Calculated properties

| crystal | symmetry | case | functional | remark | result |
|---|---|---|---|---|---|
| C10H6S2 | #2 | P = 1 GPa | r2SCAN+D3(BJ) | - | lowest zone-centre optic mode frequency (negative when imaginary) 44.28 cm⁻¹ |
| Ca2Ni2Cu | #71 | - | DFT (r2SCAN) | - | lowest zone-centre optic mode frequency (negative when imaginary) 116.0 cm⁻¹ |
| Ag3ReF7 | #8 | - | SevenNet-0 (machine-learned potential) | - | lowest zone-centre optic mode frequency (negative when imaginary) 35.22 cm⁻¹ |
| Co2Ga2Sn | #164 | - | PET-OMat-S (machine-learned potential) | - | lowest zone-centre optic mode frequency (negative when imaginary) 106.8 cm⁻¹ |
| Zr6N | #162 | - | SevenNet-0 (machine-learned potential) | - | lowest zone-centre optic mode frequency (negative when imaginary) 69.05 cm⁻¹ |
| B6NP5 | #25 | - | DFT-PBEsol | - | lowest zone-centre optic mode frequency (negative when imaginary) 202.5 cm⁻¹; E_onset (α = 10 μm⁻¹) 3.434 eV; reflectance at 589 nm 28.86 %; n at 589 nm 3.320; extinction coefficient at 589 nm 0.063; n at 193 nm 3.196 |
| C4H5N3Se | #2 | P = 3 GPa | rVV10 | - | lowest zone-centre optic mode frequency (negative when imaginary) 50.00 cm⁻¹ |
| Ca4SnGeSe6 | #12 | - | DFT-PBEsol | - | lowest zone-centre optic mode frequency (negative when imaginary) -42.72 cm⁻¹ |
| CdBeSSe | R3m | - | PET-OMat-S (machine-learned potential) | - | lowest zone-centre optic mode frequency (negative when imaginary) 28.23 cm⁻¹ |
| MgCdGe | #216 | - | PET-OMAD-S (machine-learned potential) | - | lowest zone-centre optic mode frequency (negative when imaginary) 134.0 cm⁻¹ |
| TiVS4 | P-3m1 | - | rVV10 | - | lowest zone-centre optic mode frequency (negative when imaginary) -57.28 cm⁻¹ |
| CdMn2SSe2 | #44 | - | MACE-MPA-0 (machine-learned potential) | not the ground state | lowest zone-centre optic mode frequency (negative when imaginary) 49.99 cm⁻¹ |
| RuNi3Rh3Al | #160 | - | SevenNet-0 (machine-learned potential) | - | lowest zone-centre optic mode frequency (negative when imaginary) 74.07 cm⁻¹ |
| Mg3Cd2ZnS6 | #156 | - | DFT (r2SCAN) | - | lowest zone-centre optic mode frequency (negative when imaginary) 30.59 cm⁻¹ |
| TiAgGe2 | P4/nmm | - | HSE03 | - | lowest zone-centre optic mode frequency (negative when imaginary) 48.71 cm⁻¹ |
| Hf2Cu2PbSiAs2 | #115 | - | PET-OMat-S (machine-learned potential) | - | lowest zone-centre optic mode frequency (negative when imaginary) 47.84 cm⁻¹ |